Calculated properties

| Formula | Case | Method | Remark | Result |
|---|---|---|---|---|
| amorphous Al2O3 film on a β-Ga2O3(-201) substrate | Al atom (bonded to 4 O at 1.75 to 1.83 Å; 2.4 Å from the defect's centre; 2.3 Å into the amorphous Al2O3 from the interface) at an O vacancy with added 2 H (charge +2; 0.6 Å into the amorphous Al2O3 from the interface) in a stack | PBEsol ΔSCF on HSE06 geometries | atoms' shifts narrowly missed their lab check; one small model of the interface; the glass has partly ordered; atoms move off their sites; the frozen core made Al's shifts 12% off in test molecules | core-level shift (CLS) of Al 2p from its mean binding energy inside the pristine (defect-free) amorphous Al2O3 1.23 eV; initial-state (IS) core-level shift ΔEIS of Al 2p, with the mean binding energy inside the defect-free amorphous Al2O3 taken as zero 1.33 eV; final-state shift ΔEFS(Al 2p) vs. the mean line inside a-Al2O3 without the defect -0.10 eV |
| coherent epitaxial film of Al0.25Ga0.75As on the (001) surface of GaAs | Al atom (bonded to 1 Ga at 2.39 Å and 3 As at 2.46 to 2.47 Å; bonded to the added Ga; 3.5 Å into the Al0.25Ga0.75As from the interface) at Ga on As's site (charge -2; 5.0 Å into the Al0.25Ga0.75As from the interface) in a stack | HSE06 ΔSCF | atoms' shifts narrowly missed their lab check; one small model of the interface; the alloy is an ordered stand-in; the frozen core made Al's shifts 12% off in test molecules | Al 2p core-level shift relative to the same atom in the defect-free structure -1.37 eV |
| amorphous SiO2 with an amorphous Al2O3 overlayer | Al atom (bonded to 4 O at 1.76 to 1.81 Å; 2.6 Å from the defect's centre; 3.3 Å into the amorphous Al2O3 from the interface) at an O vacancy (charge +2; 5.2 Å into the amorphous Al2O3 from the interface) in a stack | r2SCAN ΔSCF on HSE06 geometries | atoms' shifts narrowly missed their lab check; one small model of the interface; includes a wider rearrangement of the stack; the frozen core made Al's shifts 12% off in test molecules | Al 2p core-level shift relative to the same atom in the defect-free structure 0.46 eV |
| amorphous Al2O3 layer between (110)-oriented molybdenum electrodes with an additional 6.2 oxygen atoms per square nanometre | Al atom (bonded to 4 O at 1.76 to 2.04 Å and 1 N at 1.85 Å; bonded to the added N; 2.6 Å into the amorphous Al2O3 from the electrode's outer plane) at N on O's site (1.0 Å outside the electrode's outer plane) in a stack | PBEsol ΔSCF on r2SCAN geometries | atoms' shifts narrowly missed their lab check; one small model of the interface; the stack has a lower, rebuilt form; includes a wider rearrangement of the stack; atoms move off their sites; the shift's zero is unsure by a few tenths of an eV; the frozen core made Al's shifts 12% off in test molecules | Al 2p CLS vs. the mean BE 3–5.5 Å from the metal in defect-free a-Al2O3 -1.14 eV; initial-state contribution to the Al 2p core-level shift relative to the average line 3 to 5.5 Å from the metal in defect-free amorphous Al2O3 -0.69 eV; final-state relaxation contribution to the Al 2p BE shift relative to the average for atoms 3 to 5.5 Å from the metal in pristine amorphous Al2O3 -0.45 eV |